Simulation summary

| compound | theory | remark | Griffith work of fracture to the crystal's plain, relaxed surfaces [J/m^2] |
|---|---|---|---|
| Σ41 (540)[001] symmetric tilt grain boundary in CsCl-type IrAl | r2SCAN | not checked against measurements; a lower structure may exist; may depend on the cell's size | 3.02 |